orthorhombic YVO$_{3}$, (0 0 1)-oriented surface, 7.8 Å film / DFT-HSE06 (remark: doubtful) / electron affinity χ: 2.25 eV
hafnium disulfide, nanosheet / sX-LDA / electron affinity χ: 5.36 eV
Ge2AlTaO6, Bi substituting for Ge in a sheet, 1 in 6 / DFT (LDA) (remark: doubtful) / electron affinity χ: 3.48 eV
YFeF$_{6}$ [C2/m], (1 0 0)-oriented surface, 10.5 Å film / DFT-HSE06 / electron affinity χ: 6.71 eV